Calculated properties

the gas-phase oxidative addition MoHCp(CO)2 + SiH2Cl2 → MoH(SiH2Cl)CpCl(CO)2 was studied in ωB97X-D3(BJ), where its reaction entropy at 298 K and 1 bar equals -180.7 J/(mol K) and its zero-point contribution to the reaction enthalpy equals 6.5 kJ/mol. Within ωB97X-D3(BJ), the gas-phase protolysis Pt(CH3)2(cod) + CH3SH → Pt(CH3S)(CH3)(cod) + CH4 (cod: 1,5-cyclooctadiene) is found to have a reaction entropy at 298 K and 1 bar of -35.1 J/(mol K) and a zero-point contribution to the reaction enthalpy of 6.3 kJ/mol. Within ωB97X-D3(BJ), gas-phase ligand exchange between PtF$_6$ and Al(CH$_3$)$_3$ to form Pt(CH$_3$)F$_5$ and Al(CH$_3$)$_2$F (remark: a species has a lower, rearranged form; a species is a high-lying triplet, not what would really form) is found to have a reaction entropy at 298 K and 1 bar of 45.1 J/(mol K). gas-phase ligand exchange between Ir(CH$_3$)F$_5$ and Al(CH$_3$)$_3$ to form Ir(CH$_3$)$_2$F$_4$ and Al(CH$_3$)$_2$F was studied in ωB97X-D3(BJ), where its reaction entropy at 298 K and 1 bar equals -2.4 J/(mol K) and its zero-point contribution to the reaction enthalpy equals 7.5 kJ/mol.